First-principles data

| compound | symmetry | system | functional | remark | density of electronic states g(E) within roughly 0.4 eV on either side of the Fermi level [states/eV per atom] |
|---|---|---|---|---|---|
| triclinic lanthanum cobalt carbide La3CoC4 | No. 2 | - | DFT (PBEsol) | - | 0.333 |
| hexagonal calcium rhodium arsenide CaRh6As4 | No. 187 | Zn(As) (9-fold site), 1/12 substitution | DFT (PBEsol) | - | 0.475 |
| cubic intermetallic MgHfAgZn | No. 216 | - | DFT (LDA) | doubtful | 0.385 |
| rhombohedral titanium tantalum niobium carbide Ti3TaNb3C7 | No. 160 | Cl(C) (site 5 of 7), 14.3% Cl-doped | optB88-vdW | - | 0.390 |